First-principles data

ordered Ta$_{0.5}$Nb$_{0.5}$C (P4/mmm, no. 123)
functional: PET-OMAD-S (machine-learned potential)
remark: without LO-TO splitting
maximum zone-center phonon frequency (no LO-TO splitting): 606 cm-1

B2 NiAl, -1.5% isotropic strain within the (001) plane
functional: MACE-MPA-0 (machine-learned potential)
remark: without LO-TO splitting
maximum zone-center phonon frequency (no LO-TO splitting): 282 cm-1

chalcopyrite LiInSe$_{2}$ (I-42d, no. 122)
functional: rev-vdW-DF2
calculated minimum vertical band gap: 1.583 eV
expt.: LiInSe2 (Pna21): band gap = 2.85 eV

HfZrMoN$_{3}$ (P-3m1, no. 164)
functional: PET-OMat-S (machine-learned potential)
atomic volume: 11.3 Å3/atom